Computed values

[DFT (PBEsol)] Si(111), with one OH on each top Si atom, band of the bend of OH bonded to Si (4 modes per cell) at the reacting site after the step O-H* + MoO2Cl2 → O-MoO2Cl* + HCl, 1.2 nm² cell (remark: not checked against measurements; an idealized termination; the product may have lower forms; rough, from few k-points): IR intensity per cell summed over both in-plane directions = 600 km/mol
[DFT (PBEsol)] α-cristobalite SiO2(101) with 4.9 single silanols per nm², band of the bend of OH bonded to Si (mixed with the Si-O stretch of O bonded to B and Si; Si-O stretch of OH bonded to Si; 2 modes per cell) at the reacting site after the step O-H* + BCl3 → O-BCl2* + HCl, 1.6 nm² cell (remark: not checked against measurements; the product may have lower forms; rough, from few k-points): IR intensity per cell summed over both in-plane directions = 200 km/mol